Computed values

SOGGA run on CoCuLuAsP (C2221) (remark: doubtful: it includes the strain energy of another functional's geometry) finished: formation energy = -0.7 eV per atom
PBEsol+SOC run on Mn4N (Pm-3m) (remark: doubtful) finished: density of states within about 0.4 eV of the Fermi level = 0.946 states/eV per atom, largest spin moment on one atom = 3.032 μB, largest orbital moment on one atom, in size = 0.023 μB [measured: ordered moment 4 μB (for Mn, corner site, approximate)]
DFT (PBEsol) run on AgRh3Pt5 (Fmm2) finished: formation energy = 0.1 eV per atom
GW (G0W0 from HSE06) run on spinel CdIn2O4 (Fd-3m), Co substituting for In, 12.5% Co finished: calculated widest gap near the Fermi level = 2.525 eV, calculated gap between filled and empty levels = 2.525 eV
r2SCAN meta-GGA run on Sc5Si3(1 0 1) surface (I4/mcm), 7.1 Å film finished: mean distance to the nearest neighbour = 2.702 Å, distance between the film's outermost nuclei = 5.897 Å, shortest distance between two atoms = 2.629 Å
r2SCAN+SOC run on Ga4Y(1 0 0) surface (Imma), 6.6 Å film finished: work function = 3.9 eV
SCAN+rVV10 run on Ta5MoN6 (P-6), neutral Mo-on-Ta antisite (site 3 of 4), 36-atom cell, from the pure elements (remark: doubtful: it includes the strain energy of another functional's geometry) finished: formation energy = 2.3 eV
TASK run on GaCsH4 (Pnma), neutral native cesium interstitial (Cs_i), 48-atom cell finished: largest spin moment on one atom = 0.033 μB
DFT (PBEsol) run on spinel VMg2O4, platinum at the magnesium position (Pt_Mg), 1 in 8 (remark: doubtful) finished: net spin moment of the cell = 3.033 μB, largest spin moment on one atom = 0.778 μB
PBEsol+DMFT run on K2NaCuF6 (Fm-3m), O substituting for F, 16.7% O finished: largest lasting moment of a d shell in the paramagnet = 0.877 μB, largest instantaneous moment of a d shell = 1.091 μB
HSE06+D3(BJ) run on orthorhombic CuGeO3 (Pmma), sheet, 1 layer (remark: not the ground state) finished: largest spin moment on one atom = 0.754 μB
rev-vdW-DF2 run on MoTaSi2C4 (P3m1) (remark: doubtful: it includes the strain energy of another functional's geometry) finished: formation energy = 0.1 eV per atom
HSE06 hybrid DFT run on VO2 (P-1) finished: largest spin moment on one atom = 1.552 μB
HSE06 hybrid DFT run on WV2TiN2(0 1 0) surface (Imm2), 6.3 Å film finished: work function = 3.8 eV
r2SCAN meta-GGA run on Y3O4Br (Cmcm), sulfur at the bromine position (S_Br), 1 in 4 finished: net spin moment of the cell = 1 μB, largest spin moment on one atom = 0.774 μB
HSEsol run on InCo2Hf2, slab cut parallel to the (100) plane, about 7 Å thick (on the ordered crystal's own axes), with Ni for the outermost Co finished: density of states within about 0.2 eV of the Fermi level = 0.618 states/eV per atom
DFT (PBEsol) run on Mo3V, slab cut parallel to the (010) plane, about 9 Å thick ({110} on the underlying cubic axes) finished: work function = 4.7 eV
DFT (PBEsol) run on Sc8C5 (C2/m), zirconium at the scandium position (Zr_Sc) (site 2 of 3), 1 in 16 finished: density of states within about 0.4 eV of the Fermi level = 0.672 states/eV per atom
r2SCAN+D3(BJ) run on Sb8Te3 (C2/m), neutral Sb interstitial, 33-atom cell, Sb-rich finished: formation energy = 2.1 eV
DFT (PBEsol) run on Ga5Ge(0 1 0) surface (Cmmm), 11.9 Å film finished: surface energy = 0.6 J/m²
SevenNet-l3i5+D3(BJ) (machine-learned potential) run on Ba5Au2O8 (I4/mmm) finished: volume = 18 Å³ per atom
rMS-RPBEl run on Mn4WV3 (Pmmm) finished: density of states within about 0.4 eV of the Fermi level = 0.600 states/eV per atom
TM run on Sn2NiY6 (P-62m), lead at the tin position (Pb_Sn), 1 in 6 (remark: doubtful: it includes the strain energy of another functional's geometry) finished: substitution energy = 0.6 eV
HSE06 hybrid DFT run on PtCo2Mo(1 0 0) surface (I-4m2), 5.5 Å film (remark: doubtful: it includes the strain energy of another functional's geometry) finished: surface energy = 2.4 J/m²
r2SCAN+D3(BJ) run on Zn2Sn3MgO6 (Cm), neutral copper interstitial (Cu_i), 24-atom cell (remark: doubtful: a label or description may not fit the structure that was computed) finished: calculated widest gap near the Fermi level = 1.062 eV, calculated gap between filled and empty levels = 0.000 eV
WC run on Sc3BPb (R-3m), arsenic at the lead position (As_Pb), 1 in 7 finished: calculated gap between filled and empty levels = 0.000 eV
HSE06+D3 run on Hf2S3Se (P21/m), two-dimensional (2D) nanosheet, 3 layers finished: cleavage energy = 0.3 J/m²
HISS run on Au5Ta(1 0 0) surface (C2/m), 11.9 Å film finished: density of states within about 0.2 eV of the Fermi level = 0.295 states/eV per atom
PET-OMat-S (machine-learned potential) run on FeMn4Ta5(1 1 0) surface (P4/mmm), 6.4 Å film finished: surface energy = 2.7 J/m²
SOGGA run on SrNiO3 (P63mc) finished: mean electron effective mass = 1.63 electron masses
r2SCAN+rVV10 run on InAgMg14 (P4/mmm), neutral magnesium vacancy defect (v_Mg) (site 2 of 5), 32-atom cell finished: density of states within about 0.4 eV of the Fermi level = 0.414 states/eV per atom
DFT (PBEsol) run on Ag5HfMg4(1 1 0) surface (P4/mmm), 9.0 Å film finished: density of states within about 0.2 eV of the Fermi level = 0.582 states/eV per atom